1. amorphous SiOₓ with x = 1.5 (modelled as Si44O66), reaction Si-Si + HCl → Si-Cl + H-Si of one molecule with one Si-Si bond, at one 2.3 Å bond picked for a low transition state, with the attacked Si bonded to 2 O and 2 Si, and the leaving Si to 3 O and 1 Si at angles of 107°, 108° and 116° to the bond: r2SCAN+rVV10 (remark: this method missed its lab check on reaction energies; the glass is a bond-switching model) reaction free energy ΔG (T = 25 °C, p = 1 bar for each gas) 0.28 eV, reaction free energy ΔG (T = 400 °C, p = 1 bar for each gas) 0.88 eV, reaction free energy ΔG (T = 900 °C, p = 1 bar for each gas) 1.64 eV
2. wurtzite AlN, nearest-neighbor Ti<sub>Al</sub>–Si<sub>Al</sub> pair, charge 0, spin 1, about C1 symmetry, nucleus: Al with 4 N at 1.84 to 1.90 Å, 3.16 Å from the atom with the most spin: r2SCAN on HSE06 geometries ²⁷Al nuclear quadrupole coupling constant (NQCC) -3.47 MHz, local spin population from Voronoi analysis 0.009 electrons
3. β-Si<sub>3</sub>N<sub>4</sub>(0001) with OH and NH coverages of 6.0 and 6.0 nm⁻², one impact of a neutral 25 eV Ar atom, incident along the normal, on a line that passes 1.51 Å from H 1.1 Å above the top and 0.44 Å from H 0.5 Å above the top, slab at 0 K: r2SCAN molecular dynamics (remark: one trajectory, not a mean) maximum depth d<sub>max</sub> of Ar below the topmost host atom (negative above it) -0.06 angstrom, projectile–H distance of closest approach 1.60 angstrom, projectile–N distance of closest approach 1.77 angstrom, projectile–O distance of closest approach 2.42 angstrom, projectile–Si distance of closest approach 2.43 angstrom, energy of the most energetic Si recoil in the target 1.33 eV
4. 2H-MoTe<sub>2</sub>, Bi<sub>Mo</sub> defect: DD-RSH-CAM (remark: spin-orbit coupling matters here, and is left out; a charge may not be stable; this method missed its lab check) trap level E<sub>t</sub> − E<sub>v</sub> (+/0) 0.30 eV, trap depth E<sub>c</sub> − E<sub>t</sub> (+/0) 0.84 eV, trap level E<sub>t</sub> − E<sub>v</sub> (0/-) 0.53 eV, trap depth E<sub>c</sub> − E<sub>t</sub> (0/-) 0.61 eV
5. luzonite Ga<sub>3</sub>AlAs<sub>4</sub> (space group No. 215), Ta<sub>i</sub> defect, chemically ordered alloy: DFT-HSE06 nearest-neighbor Ta-Ga distance (charge state +2) 2.67 angstrom, nearest-neighbor Ta-Ga distance (charge state +1) 2.60 angstrom, nearest-neighbor Ta-Ga distance (charge state 0) 2.59 angstrom
6. As on the Si site near the interface of Si<sub>4</sub>O<sub>5</sub>N<sub>2</sub> on Si(001), d = 1.6 Å from interface 2 into a-Si<sub>4</sub>O<sub>5</sub>N<sub>2</sub>, first shell 1 N / 3 O: TASK (remark: one site in one model; includes a wider rearrangement of the stack; not converged with the cell's size; the same calculation in HSE06 missed its lab check) effective electron correlation energy, U_eff, of the defect in charge state 0 0.53 eV
7. Si-O bond-breaking step in wet etching of SiO<sub>2</sub> (modeled by the Si(OSiH<sub>3</sub>)F<sub>2</sub>-OSiH<sub>3</sub> cluster) by liquid water, 1 further explicit water, in pure water, associative path: ωB97M-V/SMD//B3LYP-D4 (remark: this method missed its lab check) electronic energy of the post-reactive complex measured from the reactants at infinite separation -20.4 kJ mol⁻¹
8. fluorinated (-111) surface of monoclinic ZrO<sub>2</sub> with 18.0 F atoms per nm², reaction Zr(OCH3)2* + F* + Si(CH3)3(OCH3)(g) → Zr(OCH3)3* + SiF(CH3)3(g) at a top Zr atom (originally bonded to 6 F; already out on the surface, 6.4 Å from its lattice site), rebuilt surface geometry, in-plane cell area 1.33 nm²: HSE06-D3(BJ)//r2SCAN+rVV10 (remark: not checked against measurements; includes a rearrangement of the surface; the surface has many rebuilt forms, and lower ones may exist; the surface is metastable, as it has a lower form) reaction energy of the ligand uptake step -0.32 eV
9. Ti at the Ru(0001)/O-terminated α-quartz SiO<sub>2</sub>(0001) coincidence interface, A = 0.82 nm² per solute, coincidence lattice of 13:4 surface meshes, azimuthal rotation 13.9°, SiO<sub>2</sub> strained by -0.9% and -0.9%: DFT-r2SCAN (remark: this method missed its lab check; an idealized interface, with no sites tried inside the SiO2; the fracture surfaces are metastable; the bare oxygen-rich face may have a lower form) Rice-Wang embrittlement energy per solute atom, signed negative for embrittlers and positive for cohesion enhancers, solute ending up on the Ru fracture surface 2.96 eV, work of separation with solute minus that without, per area (solute on the Ru side of the fracture) 0.58 J m⁻²
10. clean InN(0001)-(2×2) with In adatoms, reaction C3H8(g) → CH(CH3)2* + H* (dissociative adsorption; CH(CH3)2 goes to the In adatom and H to the In rest atom) at an adatom and the nearest rest atom (bare In and bare In), in-plane supercell area 1.30 nm²: rev-vdW-DF2//r2SCAN+rVV10 (remark: r2SCAN+rVV10 missed its lab check on barriers; its electronic state is in doubt; the path was followed in a higher electronic state) saddle-point energy relative to the separated reactants 1.38 eV
11. 4H-SiC, carbon vacancy next to substitutional vanadium on the silicon site, 4H polytype, charge +2, spin 1/2, on the hexagonal site of C and the quasi-cubic site of Si, about Cs symmetry, nucleus: Si with 3 C at 1.84 to 1.86 Å, 2.94 Å from the atom with the most spin: r2SCAN on HSE06 geometries local spin population from Voronoi analysis 0.007 electrons
12. atomic N adsorbed on fluorinated α-Al2O3(0001), with 5.1 terminal F and 5.1 bridging F per nm², adsorbate density 0.73 nm^-2: HSE06-D3//r2SCAN+rVV10 (remark: not checked against measurements; a bond of the surface opens) binding energy to the surface (negative if bound) -0.17 eV, E(adsorbate/surface) − E(surface) − ½E(N<sub>2</sub>) 4.73 eV
13. OH-covered bixbyite In<sub>2</sub>O<sub>3</sub>(111), bridging OH site density 3.4 per nm², reaction O-H* + O-In(NMe2)2* → (O)2In(NMe2)* + HNMe2 (later ligand exchange; following O-H* + In(NMe2)3 → O-In(NMe2)2* + HNMe2; the grafted In is bonded to two O of the surface), in-plane supercell area 1.78 nm²: RPBE//r2SCAN+rVV10 (remark: r2SCAN+rVV10 missed its lab check on barriers; other bonds change too; the path ends above the lowest product, and the step's own rise may be far lower) overall barrier height, largest energy difference between any state and a later, higher one, counting desorption 1.04 eV
14. monoclinic HfO<sub>2</sub>, nearest-neighbor Y<sub>Hf</sub>–Mg<sub>Hf</sub> pair, charge 0, spin 1/2, about C1 symmetry, nucleus: Hf with 7 O at 2.05 to 2.29 Å, 2.29 Å from the atom with the most spin: DFT-HSE06 local spin population from Voronoi analysis -0.005 electrons, integrated d spin density inside the atomic PAW sphere -0.005 electrons
15. an O vacancy with added NH near the interface of amorphous HfO2 on amorphous SiO2, 5.5 Å into the amorphous SiO2 from interface 1: TASK (remark: one site in one model; one charge is only metastable; the same calculation in HSE06 missed its lab check) +2/+1 trap level above the valence band edge of amorphous HfO<sub>2</sub> -0.99 eV, +1/0 trap level above the valence band edge of amorphous HfO<sub>2</sub> -0.17 eV
16. gaseous PMe2Ph, name: dimethyl(phenyl)phosphine: binary-encounter-Bethe (BEB) theory on G0W0 levels//ωB97X-D3(BJ) (remark: not checked against measurements) Maxwellian electron-impact ionization rate coefficient at T<sub>e</sub> = 2 eV 9.8e-16 m³/s, Maxwellian electron-impact ionization rate coefficient at T<sub>e</sub> = 3 eV 6.7e-15 m³/s, Maxwellian electron-impact ionization rate coefficient at T<sub>e</sub> = 5 eV 3.8e-14 m³/s, Maxwellian electron-impact ionization rate coefficient at T<sub>e</sub> = 10 eV 1.8e-13 m³/s